Calculated properties

r2SCAN+rVV10 gives a surface Ge atom (bonded to H and 3 Si; 2.0 Å below the adsorbate-free surface's top heavy atom) beside reacted SiH3(NiPr2) (split into C6H16ClNSi (with Cl from the slab, with no bond to the surface) and H (on Ge)) on Si0.5Ge0.5(100)-(2×1), with one Cl on each dimer atom (coverage 0.82 per nm²) (remark: one random arrangement of the alloy; other products may be lower) a d_Ge-H of 1.53 Å, a shortest Ge–Si bond length of 2.40 Å and a largest bond length d(Ge–Si) of 2.46 Å.